Computed values

Q: What does AM05 give for Sb<sub>5</sub>BP<sub>6</sub> (C2/m)?
A: The computed band gap is 0.00 eV.

Q: What does HSE06 hybrid DFT give for Cd<sub>3</sub>Mg<sub>3</sub>S<sub>2</sub>Se<sub>4</sub> (P3m1) (-3% uniaxial strain along [11-20], other dimensions held)?
A: The computed band gap is 2.21 eV.

Q: What does r2SCAN meta-GGA give for Fe<sub>3</sub>Pd<sub>2</sub>Ni intermetallic (Imma)?
A: The computed band gap is 0.00 eV.

Task: estimate the AM05 result for wurtzite zinc(II) sulfide (P6<sub>3</sub>mc) (+3% biaxial strain in the (11-20) plane).
Answer: computed band gap 1.86 eV
Experiment gives unstrained ZnS (2H, P63mc) a band gap of 3.91 eV (2 K, gap at Gamma).

Q: What does HSE06 hybrid DFT give for calcium nickel fluoride (CaNiF<sub>6</sub>) (R-3) (+3.6% biaxial strain in the (11-20) plane)?
A: The computed band gap is 4.27 eV.

Q: What does DFT (PBEsol) give for Ba<sub>2</sub>Sr<sub>2</sub>LiZn intermetallic (Amm2)?
A: The computed band gap is 0.00 eV.

Q: What does HSEsol give for MgHg<sub>3</sub>STe<sub>3</sub> (Pmm2)?
A: The computed band gap is 0.37 eV.

Task: estimate the r2SCAN meta-GGA result for magnesium lanthanum cobalt carbide (MgLa<sub>2</sub>CoC) (P4/mmm) (at 2 GPa).
Answer: computed band gap 0.00 eV

Q: What does DFT (PBEsol) give for Hf<sub>4</sub>Ru<sub>3</sub>Co intermetallic (Pmmm) (-0.5% biaxial strain in the (001) plane)?
A: The computed band gap is 0.00 eV.

Q: What does r2SCAN+D3(BJ) give for Ta2WNbSe8 (P-6m2)?
A: The computed band gap is 0.00 eV.

Q: What does PBEsol+DMFT give for Pd<sub>2</sub>AgCu<sub>2</sub>In intermetallic (P-6m2)?
A: The computed band gap is 0.00 eV.

Q: What does revPBE0 give for C<sub>4</sub>H<sub>10</sub>N<sub>2</sub>O<sub>2</sub> (Pnma)?
A: The computed band gap is 7.00 eV.

Task: estimate the M06-SX result for barium magnesium zinc antimonide (Ba<sub>3</sub>Mg<sub>4</sub>Zn<sub>2</sub>Sb<sub>6</sub>) (P31m) (-2.4% uniaxial strain along [11-20]).
Answer: computed band gap 0.92 eV

Q: What does HISS give for Zr<sub>5</sub>TaRu<sub>8</sub>Ga<sub>2</sub> intermetallic (P2/m) (+0.8% biaxial strain in the (100) plane)?
A: The computed band gap is 0.00 eV.

Q: What does r2SCAN meta-GGA give for Mo5Sn (Cmmm)?
A: The computed band gap is 0.00 eV.

Task: estimate the r2SCAN+D3(BJ)-ATM result for C<sub>6</sub>H<sub>4</sub>Br<sub>2</sub>O<sub>2</sub>Se (Pc) (at 1.5 GPa).
Answer: computed band gap 3.08 eV

Q: What does DFT (PBEsol) give for Cd3HgS2Se2 (R-3m)?
A: The computed band gap is 0.00 eV.

Q: What does rSCAN give for LiNi2As2 (I4/mmm)?
A: The computed band gap is 0.00 eV.

Q: What does r2SCANh give for Cu<sub>2</sub>TiSe<sub>2</sub>Te (Imm2) (-1.5% biaxial strain in the (001) plane)?
A: The computed band gap is 1.11 eV.

Task: estimate the HISS result for magnesium hexafluorozirconate (P4/mmm) (P4/mmm order with 67% unlike pairs).
Answer: computed band gap 7.74 eV

Q: What does PBEsol+DMFT give for Mn<sub>2</sub>CrIr<sub>2</sub>CuGa<sub>2</sub> (P-4m2)?
A: The computed band gap is 0.00 eV.

Task: estimate the HSE06 hybrid DFT result for sodium rhodium sulfide (NaRhS<sub>2</sub>) (P-3m1).
Answer: computed band gap 2.12 eV

Task: estimate the GW (G₀W₀@PBE) result for Ge<sub>3</sub>Cl<sub>8</sub> (F-43c) (at 4 GPa).
Answer: computed band gap 5.98 eV

Task: estimate the r2SCAN meta-GGA result for manganese ruthenium rhodium germanide (MnRuRhGe) (F-43m) (-3% biaxial strain in the (001) plane).
Answer: computed band gap 0.00 eV